Computed values

dissociative electron capture by gaseous InCl(AsH3) to give In(AsH3)⁻ and atomic chlorine
functional: CCSD(T)//ωB97X-D3(BJ)
remark: not checked against measurements
Eth (thermochemical, 0 K): 4.06 eV

dissociative electron capture by gaseous TiH2F to give TiH2 + F⁻
functional: ωB97M-V//ωB97X-D3(BJ)
remark: not checked against measurements; an electronic state is unsure
Eth (thermochemical, 0 K): 2.92 eV